Cu₂SnTe₃ (Imm2, #44), (101) surface plane, terminated by 2 Cu, with Sn beneath and, on the other side, terminated by 2 Te, with Te beneath by r2SCAN+rVV10 → average surface energy 0.41 J/m2, average isotropic surface stress (positive = tensile) 0.5 N/m
Zr3Co2CuAl3 (P-62m), (11-20) surface, ending in Zr over Co2Cu and, on the other side, ending in 2 Zr over Al by r2SCAN meta-GGA → average surface energy 2.27 J/m2, average isotropic surface stress (positive = tensile) 0.6 N/m
ScFe4Al (F-43m), (100) surface, ending in Sc over 2 Fe and, on the other side, ending in 2 Fe over Al by r2SCAN meta-GGA → average surface energy 2.06 J/m2, average isotropic surface stress (positive = tensile) 1.3 N/m
Ti₂GaC MAX phase (P6₃/mmc, #194), (10-11) surface plane, C-terminated, with Ga beneath and, on the other side, Ga-terminated, with Ti beneath by r2SCAN meta-GGA → average surface energy 2.38 J/m2, average isotropic surface stress (positive = tensile) 0.8 N/m